DFT results

- PmHO (R3̄m): r²SCAN electronic permittivity by r2SCAN 4.49
- strontium thioindate (Imma): r²SCAN electronic permittivity by r2SCAN 6.51
- Sb₂F₇ (P2₁/m): r²SCAN electronic permittivity by r2SCAN 2.66
- Ti₂SrO₅ (C2): r²SCAN electronic permittivity by r2SCAN 4.78
- GaCdAgTe₃ (Cm): r²SCAN electronic permittivity by r2SCAN 9.68
- hafnium zirconate (P4̄m2): r²SCAN electronic permittivity by r2SCAN 4.90
- GeSb2Te4 (R3m): r²SCAN electronic permittivity by r2SCAN 49.43
- RbNdSe2 (R-3m): r²SCAN electronic permittivity by r2SCAN 5.04
- akermanite dicalcium magnesium disilicate: r²SCAN electronic permittivity by r2SCAN 2.75
- BaPb3O4 (P-62c): r²SCAN electronic permittivity by r2SCAN 5.28
- Sn₇TiO₁₆ (Immm): r²SCAN electronic permittivity by r2SCAN 4.37
- orthorhombic copper cadmium germanium sulfide: r²SCAN electronic permittivity by r2SCAN 7.85
- CuCd2GaTe4 (I-42m): r²SCAN electronic permittivity by r2SCAN 9.15
- ScCuBa₂O₄ (P4/mmm): r²SCAN electronic permittivity by r2SCAN 4.45
- K3InP2 (Ibam): r²SCAN electronic permittivity by r2SCAN 5.77
- Ge₄Te₃Se (R3m): r²SCAN electronic permittivity by r2SCAN 36.11
- CdBaSe₂ (Pnma): r²SCAN electronic permittivity by r2SCAN 6.23
- barium zinc orthosilicate (P6₃): r²SCAN electronic permittivity by r2SCAN 3.01
- MoAl₂O₆ (P4₂/mnm): r²SCAN electronic permittivity by r2SCAN 5.24
- antimony orthophosphate (P2₁/m): r²SCAN electronic permittivity by r2SCAN 3.50
- Zn₄MgS₅ (Cmc2₁): r²SCAN electronic permittivity by r2SCAN 5.01
- CdZn3Te4 (I-42m): r²SCAN electronic permittivity by r2SCAN 7.77
- Ga₄Bi₂O₉ (P2₁2₁2): r²SCAN electronic permittivity by r2SCAN 4.31
- GaInBa₂O₅ (Imma): r²SCAN electronic permittivity by r2SCAN 3.96